Simulation summary

| Formula | Case | Theory | Remark | Total energy with respect to the polar structure [meV per 4-atom cell] |
|---|---|---|---|---|
| SnS-type monolayer of PbSnTe2 (Sn and Te above, Pb and Te below) | with the polar displacement turned along the zigzag axis, on the polar form's lattice | r2SCAN+rVV10 | not checked against measurements | 3.16 |
| SnS-structured monolayer SnSiSeTe with Si and Te uppermost and Sn and Se lowermost | with the polar displacement along the diagonal, on its own relaxed lattice | LDA | not checked against measurements; the gap closes, so it's sensitive to the k-mesh | 2.83 |